DFT results

Calculations on MgGe3Te4 [R3m] with r²SCAN+rVV10 yield a magnetic moment of 0.00 μB per atom.
With r²SCAN+U, we obtain for orthorhombic CrHfSbO6 [Pnc2, no. 30] a magnetic moment of 0.00 μB per atom.
Calculations on Li2CuSi [F-43m] with r²SCAN yield a magnetic moment of 0.00 μB per atom.
With HSE06, we obtain for orthorhombic AlV3O6F2 [Pmm2, no. 25] (remark: the magnetic order is undecided) a magnetic moment of 0.33 μB per atom.
Calculations on rhombohedral (NH4)3CsGe4Br12 [R3, no. 146] with r²SCAN+rVV10 yield a magnetic moment of 0.00 μB per atom.
With r²SCAN, we obtain for rhombohedral BiF3 [R-3c, no. 167] a magnetic moment of 0.00 μB per atom.
Calculations on Hf12Ti8Be2Ga5Sb9 [P-62m] with PBEsol yield a magnetic moment of 0.00 μB per atom.
Calculations on ScSiTe3 [R-3] with HSE06 yield a magnetic moment of 0.00 μB per atom.
Calculations on rhombohedral Cs4BaSr3As4O12 [R3, no. 146] with r²SCAN yield a magnetic moment of 0.00 μB per atom.
Calculations on orthorhombic GeMoO4 [Cmmm, no. 65] with r²SCAN+U yield a magnetic moment of 0.00 μB per atom.
Calculations on triclinic LiBe2AlGe4S8Cl8 [P1, no. 1] with r²SCAN yield a magnetic moment of 0.00 μB per atom.
Calculations on rhombohedral NaSc2HfO2N2 [R-3m, no. 166] with r²SCAN+rVV10 yield a magnetic moment of 0.00 μB per atom.
Calculations on monoclinic AlVTe2O8 [P21/c, no. 14] with r²SCAN+D4 yield a magnetic moment of 0.00 μB per atom.
With r²SCAN+rVV10, we obtain for orthorhombic CsGaBi2Sb2 [Pnma, no. 62] a magnetic moment of 0.00 μB per atom.
With r²SCAN, we obtain for trigonal HgAs2 [P-3m1, no. 164] a magnetic moment of 0.00 μB per atom.
Calculations on orthorhombic Li3Cu [Pnma, no. 62] with r²SCAN yield a magnetic moment of 0.00 μB per atom.